compound, space group, system, method, remark, result
Mg2GeSiP4, "I-4, #82", -, MACE-MPA-0 (machine-learned potential), -, formation energy per atom -0.39 eV per atom
LaSi2NbO8, "I-4m2, #119", -, PET-OMat-S (machine-learned potential), -, average volume per atom 12.2 Å³/atom
ZrMoN, "Pmn21, #31", -, DFT (PBEsol), -, D(E) averaged from about 0.2 eV below to about 0.2 eV above E_F 0.552 states/eV per atom; shear modulus (VRH average) 121.8 GPa; VRH Young's modulus 313.2 GPa; intraband plasma frequency ω_p (isotropic average) 4.248 eV; orientation-averaged ρλ product 11.82 10⁻¹⁶ Ω m²; ν_H 0.285
Sn2PbSi, "P3m1, #156", -, DFT (PBEsol), without LO-TO splitting, maximum zone-center phonon frequency (no LO-TO splitting) 405 cm^-1
FrBe2BO3F2, "R32, #155", -2% equibiaxial strain in (0001), PET-MAD-S 1.6+D3(BJ) (machine-learned potential), -, average volume per atom 13.8 Å³/atom
SrMg2TeO6, "R-3, #148", pressure: 10 GPa, GW (G0W0@HSE06), -, calculated smallest valence-to-conduction band gap at the same k-point 7.348 eV
Cu2HgSiS4, "Pc, #7", under +4.5% shear between [001] and [010], CAM-B3LYP, -, calculated smallest valence-to-conduction band gap at the same k-point 4.750 eV
VWO2, "R-3m, #166", -, r2SCAN meta-GGA, -, average volume per atom 10.6 Å³/atom